Calculated properties

* TiSnSe4 in Imma, (110) surface, 7.8 Å film: PBEsol ionization potential (IP) 5.71 eV
* (101) InTe surface in I4/mcm, tetragonal, d_slab = 8.1 Å: HSEsol ionization potential (IP) 4.56 eV
* (010) GeSiP2 surface in Cm, monoclinic, d_slab = 6.9 Å: LDA ionization potential (IP) 5.08 eV
* (001) α-cristobalite GeO2 surface in P4_12_12, tetragonal, d_slab = 9.1 Å: PBE ionization potential (IP) 8.08 eV
* Al5PAs3Sb in R3m, (11-20) surface, 6.1 Å film: PBE ionization potential (IP) 5.13 eV
* (110) MgGeP2 surface in I-42d, tetragonal, d_slab = 8.2 Å: SCAN ionization potential (IP) 5.60 eV
* ZnMgI4 in P2/m, monoclinic, ultrathin sheet, thickness of 2 layers: PBEsol+D3(BJ) ionization potential (IP) 6.24 eV
* (11-20) Cd3Mg2Te5 surface in R3m, rhombohedral, d_slab = 9.2 Å: PBEsol ionization potential (IP) 5.52 eV